Simulation summary

crystal; symmetry; theory; remark; formation energy per atom [eV per atom]
AgTl₄Br₃I₂; C2/m, no. 12; r²SCAN+SOC; -; -0.8
OsCu5; Cmmm; GGA-PBEsol; -; 0.3
AgCd₂BaGe; I4mm, no. 107; MS2; doubtful: it includes the strain energy of another functional's geometry; -0.3
Pt₆NbTa₂Mg₃; Cmmm, no. 65; HSE; -; -0.9
Th₃S₃H₃IBr₂; Cm, no. 8; rVV10; -; -1.6
HgSiN₂; I4̄2d, no. 122; DFT-LDA; doubtful: it includes the strain energy of another functional's geometry; -0.6
SnRu; P2₁3, no. 198; PET-OMAD-S (machine-learned potential); -; -0.1
Sc₂As; P4/nmm, no. 129; HSE; -; -1.1